First-principles data

La3Ni3Ga (space group Cmcm)
functional: DFT (r2SCAN)
net spin moment: 0.0 μB per atom

trigonal Ba2Ga3Ge (barium gallium germanide) (space group P3m1)
functional: DFT (r2SCAN)
net spin moment: 0.0 μB per atom

trigonal Sc9Al3O2 (scandium aluminum oxide) (space group P-3m1)
functional: DFT (r2SCAN)
net spin moment: 0.3 μB per atom

Li2Sr2Sn3 (space group Cmcm)
functional: DFT (r2SCAN)
net spin moment: 0.0 μB per atom